First-principles data

Compound; System; Functional; Remark; Result
transition state for diffusion of Cl into the Si-terminated hexagonal MoSi2(10-11) surface; 1.4 Cl/nm², most stable surface site ↔ most stable subsurface site within the top 2.15 Å; rev-vdW-DF2; the saddle leads to a state with a displaced host atom; "height of Cl above the clean surface's top atoms -2.86 Å; distance from Cl to the nearest Si 2.11 Å; distance from Cl to the nearest Mo 2.28 Å; Bader charge of Cl -0.93 e"
chlorine interstitial in the subsurface region of Ru(101̄1); Cl areal density 1.5 nm⁻², energetically preferred site between 2.15 and 4.3 Å deep; rev-vdW-DF2; metastable, as a structure with a displaced host atom lies over 1 eV lower; "height of Cl above the clean surface's top atoms -3.05 Å; distance from Cl to the nearest Ru 2.17 Å; Bader charge of Cl -0.56 e"
atomic Cl on the N-terminated ε-TaN(10-11) surface; 1.2 Cl atoms/nm², most stable site; rev-vdW-DF2; -; "height of Cl above the clean surface's top atoms 1.30 Å; distance from Cl to the nearest Ta 2.46 Å; Bader charge of Cl -0.63 e"